Simulation summary

Calculations on triclinic C$_{11}$H$_{17}$F$_{3}$N$_{2}$O$_{2}$ (space group No. 2) with r²SCAN+rVV10 yield a mean Bader effective charge Q$_{B}$ of C of 0.47 e, a mean Bader effective charge Q$_{B}$ of H of 0.10 e, a mean Bader effective charge Q$_{B}$ of O of -1.22 e, a mean Bader effective charge Q$_{B}$ of N of -1.21 e and a mean Bader effective charge Q$_{B}$ of F of -0.68 e.